First-principles data

Ca-doped polar orthorhombic (Pca2_1) HfO2 with Ca on 3.12% of cation sites, compensating vacancies on 1.56% and uncompensated vacancies on 3.12% of the O sites, zero stress, one Hf31CaO61 special quasirandom structure (SQS) by r2SCAN+rVV10 => mean Bader charge of Ca 1.57 e, mean Bader charge of Hf 2.64 e, mean Bader charge of O -1.37 e